First-principles data

α-germanium(II) selenide, freestanding sheet, 2-layer; LDA; energy of cleavage: 0.46 J m-2
Si$_6$Sn$_3$GeC$_2$ (space group P3); PBEsol; polycrystalline longitudinal sound velocity: 6.245 km/s; polycrystalline shear wave velocity: 3.632 km/s; θ$_D$ from the mean sound velocity: 448.5 K
In$_4$Li$_5$ (space group P$\bar{3}$m1), (11$\bar{2}$0) face, thickness t = 7.1 Å; PBEsol; average nearest-neighbor distance ⟨d$_{NN}$⟩: 2.847 angstrom; slab thickness d between the centres of the outermost atoms: 5.226 angstrom; smallest interatomic separation: 2.801 angstrom
ordered Ge$_{1.5}$Si$_{1.5}$N$_4$ (space group P$\bar{6}$), Al-for-Ge substitution (AlGe), 1/6 substitution; PBEsol; unit cell dimension a: 7.850 angstrom; lattice parameter c: 2.991 angstrom; doped-site bond distance d$_{avg}$, averaged over the 4 nearest neighbours: 1.843 angstrom; volumetric strain based on volume per atom: 0.346 %
ordered Ga$_{0.125}$Al$_{0.875}$N (space group Cm), neutral missing N atom (VN) (site 2 of 8), supercell size: 32 atoms; HSE06; calculated maximum gap around the Fermi energy: 2.679 eV; calculated energy separation between the highest filled and lowest empty states: 0.000 eV
zinc-blende AlAs (space group F-43m), (110) surface, 22.3 Å film; PBEsol; calculated band gap: 0.92 eV; vs lab value: bulk AlAs (F-43m): band gap = 2.15 eV (300 K)
nantokite (copper monochloride), (110) face, thickness t = 5.8 Å; PBE+D3(BJ) (remark: doubtful: the cells may differ in a second way, such as a distortion that only some of them made, so their differences needn't come from the stated change); E$_{vac}$ − E$_{CBM}$: 3.82 eV
dizirconium silicide (space group I4/mcm); PBE; density of states N(E) averaged over approximately E$_F$ ± 0.4 eV: 0.568 states/eV per atom